{"compound": "Rh3Co3Al2", "space_group": "Pm", "method": "GGA-PBEsol", "net spin moment [Bohr magnetons per atom]": 0.69}
{"compound": "Co2Ge3O8", "space_group": "No. 12", "method": "r²SCAN", "net spin moment [Bohr magnetons per atom]": 0.46}
{"compound": "(10-11) Fe6MgGe6 surface", "space_group": "No. 191", "system": "7.5 Å film", "method": "GGA-PBEsol", "net spin moment [Bohr magnetons per atom]": 0.72}
{"compound": "(100) Pt2MnTa surface", "space_group": "No. 139", "system": "5.8 Å film", "method": "BEEF-vdW", "net spin moment [Bohr magnetons per atom]": 0.84}
{"compound": "(111) L12 Pt3Cr surface", "system": "8.9 Å film", "method": "HSE", "net spin moment [Bohr magnetons per atom]": 0.85}
{"compound": "Co16NbTi", "space_group": "No. 12", "method": "GGA-PBEsol", "net spin moment [Bohr magnetons per atom]": 1.12}
{"compound": "(100) Cu2MnMgS4 surface", "space_group": "No. 121", "system": "8.0 Å film", "method": "r²SCAN", "net spin moment [Bohr magnetons per atom]": 0.38}
{"compound": "Pd4NiCu2", "space_group": "No. 12", "method": "LDA", "net spin moment [Bohr magnetons per atom]": 0.14}
{"compound": "(11-20) RhCoF6 surface", "space_group": "No. 148", "system": "9.9 Å film", "method": "GGA-PBEsol", "net spin moment [Bohr magnetons per atom]": 0.50}
{"compound": "VHf3S2Se6", "space_group": "No. 8", "system": "freestanding sheet, 1 layer", "method": "rVV10", "net spin moment [Bohr magnetons per atom]": 0.10}
{"compound": "TiFe2Rh", "space_group": "F-43m", "method": "GGA-PBEsol", "net spin moment [Bohr magnetons per atom]": 1.19}
{"compound": "RhCo", "space_group": "P4mm", "system": "(110) surface, 3.7 Å film", "method": "HSE", "net spin moment [Bohr magnetons per atom]": 1.73}